| Compound | Space group | System | Method | Remark | Result | experiment |
|---|---|---|---|---|---|---|
| LaCo<sub>9</sub>In<sub>2</sub> | P4/mbm | - | PBE | - | magnetic moment 0.99 μ_B/atom | - |
| Ti3VO8 | P-4m2 | +3% uniaxial strain along [001], other dimensions held | PBE | - | calculated energy gap 0.00 eV | - |
| NaFeO2 | C2/m | +1% biaxial strain in the (100) plane, other dimensions held | PBE | - | largest local magnetic moment (spin contribution) 3.822 μB; energy relative to the unstrained structure 1.447 meV/atom; ⟨σ<sub>∥</sub>⟩ (tension positive) 2.424 GPa | unstrained NaFeO2 (β, Pna21): ordered moment 4.2 μB (for Fe, 290 K) |
| Ag<sub>2</sub>ClI | P3m1 | - | PBEsol | - | density 5.337 g/cm^3; average nearest-neighbor distance 2.616 Å; cell parameter a 4.387 Å; c-axis lattice parameter 7.059 Å; average Ag-site bond length (4 nearest neighbors) 2.679 Å | - |
| PbSb2O6-type SrSb2O6 | P-31m | -1.2% biaxial strain in the (0001) plane | PBE0@PBE | - | calculated lowest direct bandgap 5.654 eV | - |
| KAlSTe | Pmm2 | - | PBEsol | - | DOS near E<sub>F</sub> (about ±0.2 eV) 0.043 states/eV per atom | - |
| BaPbO<sub>3</sub> (barium metaplumbate) | Imma | under uniaxial strain of +0.5% in the [100] direction | r²SCAN | - | frequency of the lowest Γ-point optical mode (negative values denote imaginary frequencies) 58.45 cm-1 | - |
| Ca4ZnO5 | I4/mmm | - | PBEsol | doubtful | hole effective mass (harmonic mean over directions) 1.849 m_0 | - |
| Sr2SnRuO6 | I4/m | - | HSE06 | - | magnetic moment 0.20 μ_B/atom | - |
| In (indium) | Pm-3m | - | RPBE+D3 | - | DOS near E<sub>F</sub> (about ±0.2 eV) 0.564 states/eV per atom; mean Fermi speed 13.06 10⁵ m/s; elastic constant C<sub>11</sub> 74.05 GPa; elastic constant C<sub>12</sub> 13.21 GPa; elastic constant C<sub>44</sub> -4.95 GPa | - |
| HfTi<sub>3</sub>C<sub>3</sub>N | R3m | - | PET-OMat-S (machine-learned potential) | - | E<sub>f</sub> -1.14 eV/atom | - |
| SbTe<sub>4</sub> | P4/mcc | in the NbTe<sub>4</sub> lattice | PBE | - | frequency of the lowest Γ-point optical mode (negative values denote imaginary frequencies) -41.22 cm-1 | - |